First-principles data

We ran DD-PBE0 on the N_O defect in melt-quenched amorphous InGaZnO$_{4}$ (quench rate: 3 K/ps) (at an O site originally bonded to Ga at 1.85 Å, Zn at 1.97 Å, Zn at 2.14 Å, In at 2.21 Å, Fermi level at the conduction band minimum, against ½N2 and ½O2) (remark: a learned potential made the glass; not checked against measurements, and a related check on crystals missed; one site in one model; includes a lasting rearrangement of the glass) and found that its formation energy in charge state +1 is 6.29 eV.
We ran transition-state theory on HSE06-D3(BJ)//r2SCAN+rVV10 on the reaction O-H* + Ru(EtCp)(NC4H4) → O-Ru(EtCp)* + pyrrole (Ru(EtCp)(NC4H4) = (ethylcyclopentadienyl)(pyrrolyl)ruthenium) at a full inhibitor layer of bis(dimethylamino)dimethylsilane (bound by SiMe2(NMe2)2 + H* → SiC4H12N* + C2H7N; 2.1 per nm²), less one molecule per cell, on amorphous SiO2 with 4.1 OH per nm² (1.45 nm² cell, gas at 10 Pa) (remark: not checked against measurements; no saddle was found; one patch of a glass that a learned potential made; the products lie above the transition state; the reference layer relaxed to a lower form; the slab has a lower form; with estimated vibrations) and found that its lg of the reactive collision probability at the surface at 250 °C is -10.8.